SnGe(11-20) slab in R-3m, hydrogen-terminated film, 4.3 Å thick by PBEsol → distance between the film's outermost nuclei other than H 2.263 Å, shortest distance between two atoms other than H 2.442 Å